Calculated properties

| Compound | Symmetry | System | Method | Remark | Result |
|---|---|---|---|---|---|
| ZrSnSSe3 | P3m1 | 1 + 1 superlattice | PBE+D3(BJ) | - | formation energy from the elements -0.93 eV per atom |
| Co2Ni2CuPd | P3m1, no. 156 | 1/1 SL | r²SCAN | doubtful: it includes the strain energy of another functional's geometry | formation energy from the elements 0.09 eV per atom |
| NiSO | - | nanosheet, bilayer, 180° twist, O on top of O | rev-vdW-DF2 | doubtful | work function φ 5.39 eV |
| SnC | P63mc | - | SevenNet-0 (machine-learned potential) | - | formation energy from the elements 0.74 eV per atom |
| δ-NbNi3 | - | - | PBE | - | average DOS within approximately ±0.4 eV of the Fermi level 0.694 states/eV per atom |
| gallium monosulfide | - | nanosheet, bilayer, 180° twist, S on top of S | LDA+SOC | - | theoretical electronic band gap 2.11 eV |
| Ge2SbScSe5 | - | nanosheet | r²SCAN+rVV10 | doubtful: it includes the strain energy of another functional's geometry | formation energy from the elements -0.65 eV per atom |
| Au2Pd3 | Immm, no. 71 | - | MACE-MPA-0 (machine-learned potential) | - | mean atomic volume 16.5 Å³/atom |
| niobium(IV) sulfide | - | nanosheet | r²SCAN+rVV10 | - | formation energy from the elements -1.16 eV per atom |
| Sn2SiGeC4 | P3m1, no. 156 | 2/2 SL | PET-OMat-S (machine-learned potential) | - | mean atomic volume 13.9 Å³/atom |
| ScSbSeTe2 | - | nanosheet, parallel bilayer, Se-on-Te stacking | PBE+D3(BJ) | - | theoretical minimum direct energy gap 0.605 eV |
| BiSbSTe2 | - | nanosheet, parallel bilayer, Te-on-Sb stacking | r²SCAN+D4 | doubtful | ionization potential 5.02 eV |